DFT results

Task: estimate the PBEsol+D3(BJ) result for Al2In3P4As(11-20) [R3m] (8.1 Å thin film) (remark: doubtful: it includes the strain energy of another functional's geometry).
Answer: surface energy 0.98 J/m²

Task: estimate the SevenNet-l3i5 (machine-learned potential) result for Ta3CN2(010) [Amm2] (13.7 Å thin film).
Answer: surface energy 2.47 J/m²

Q: What does GGA-PBE give for the (001) facet of aurostibite (gold diantimonide) (13.6 Å thin film)?
A: The work function is 4.36 eV.

Q: What does PET-OMat-S+D3(BJ) (machine-learned potential) give for a sheet of BiInSe3 [P21/m] (1 layer)?
A: The formation energy is -0.38 eV per atom.